DFT results

compound & system & method & closest-contact distance between adsorbate I and surface S atoms not bonded to each other [angstrom] & largest Δd(I-Ti) on adsorption [angstrom] \\
\hline
TiI₄ on a free-standing MoS₂ monolayer & molecular adsorption, coverage 0.72 nm⁻² & r2SCAN+rVV10 & 3.85 & 0.002 \\